Simulation summary

SrAuO2 in C2/m (-1% uniaxial strain along [010]) was studied in mBJ, where its computed E_g (direct) equals 2.417 eV.
Within SevenNet-0+D3(BJ) (machine-learned potential), K2LaYO4 in P2/m (remark: without LO-TO splitting) is found to have a highest Γ-point phonon frequency of 475 cm-1.